Simulation summary

We ran r2SCAN meta-GGA on rutile tantalum dioxide in P4_2/mnm and found that its width of the transparency window above the lowest plasmon is 0.94 eV, its width of the photon-energy interval showing hyperbolic behaviour is 1.93 eV, its C* is 1, its L* is 67, its colour coordinate a* is 0.00 and its b* value is 1.
We ran r2SCAN+rVV10 on Bi7Ba3K4O21 in R-3m and found that its width of the transparency window above the lowest plasmon is 0.33 eV, its width of the photon-energy interval showing hyperbolic behaviour is 0.00 eV, its C* is 7, its L* is 36, its colour coordinate a* is -5 and its b* value is -5.
When Nb2AcO6 in P4/mmm is calculated with r2SCAN meta-GGA, the width of the transparency window above the lowest plasmon is 2.52 eV, the width of the photon-energy interval showing hyperbolic behaviour is 0.45 eV, the C* is 16, the L* is 30, the colour coordinate a* is 1 and the b* value is -16.
We ran r2SCAN meta-GGA on Ti9Sc8ZnN18 in P4/mmm and found that its width of the transparency window above the lowest plasmon is 0.02 eV, its width of the photon-energy interval showing hyperbolic behaviour is 0.00 eV, its C* is 7, its L* is 51, its colour coordinate a* is -2 and its b* value is -7.
When Sc7O2N5 in P-1 is calculated with r2SCAN meta-GGA, the width of the transparency window above the lowest plasmon is 1.15 eV, the width of the photon-energy interval showing hyperbolic behaviour is 0.00 eV, the C* is 51, the L* is 30, the colour coordinate a* is 47 and the b* value is -18.